3C-carborundum [No. 216], Fe at the C position (FeC), neutral, off-site Fe, vacancy–interstitial-like, defect concentration 1×10²⁰ cm⁻³
functional: PBEsol (partly with r2SCAN force constants) + T-matrix and Boltzmann transport
remark: the same calculation in r2SCAN missed its lab check; may not be converged in the phonon mesh; from a small supercell, whose images affect the defect strongly; rough, as a distortion around the defect is nearly unstable
lattice thermal conductivity κL at 300 K in the mass-only approximation for defect scattering: 258 W/mK
LTC at 300 K with the defect modelled solely by changes in interatomic force constants: 176 W/mK